- V2Pd intermetallic in P4/nmm, tetragonal, under 6 GPa pressure: HSE06 V/N 13.3 Å3/atom